We ran DFT (r2SCAN) on CaNi2Ga3 (space group Cmcm) and found that its electrons per atom (filled shells, Ni 3d) is 8.9, its band centre from the Fermi level (filled shells, Ni 3d) is -2.11 eV, its electrons per atom (filled shells, Ga 4s) is 1.2, its band centre from the Fermi level (filled shells, Ga 4s) is -6.97 eV, its electrons per atom (filled shells, Ga 4p) is 2.5 and its band centre from the Fermi level (filled shells, Ga 4p) is -3.45 eV.
We ran DFT (r2SCAN) on Ni5Ga2Si (space group I4/mmm) and found that its electrons per atom (filled shells, Ni 3d) is 8.9, its band centre from the Fermi level (filled shells, Ni 3d) is -2.17 eV, its electrons per atom (filled shells, Ga 4s) is 1.0, its band centre from the Fermi level (filled shells, Ga 4s) is -8.08 eV, its electrons per atom (filled shells, Ga 4p) is 2.5 and its band centre from the Fermi level (filled shells, Ga 4p) is -5.00 eV.
When SrSn2Bi (space group P4/mmm) is calculated with r²SCAN+rVV10, the electrons per atom (filled shells, Sn 5s) is 1.7, the band centre from the Fermi level (filled shells, Sn 5s) is -6.88 eV, the electrons per atom (filled shells, Sn 5p) is 2.6, the band centre from the Fermi level (filled shells, Sn 5p) is -2.54 eV, the electrons per atom (filled shells, Bi 6s) is 1.9 and the band centre from the Fermi level (filled shells, Bi 6s) is -10.98 eV.
We ran r²SCAN+rVV10 on C8H8Br2O2 (space group P21/c) and found that its electrons per atom (filled shells, Br 4p) is 5.0 and its band centre from the valence band top (filled shells, Br 4p) is -2.93 eV.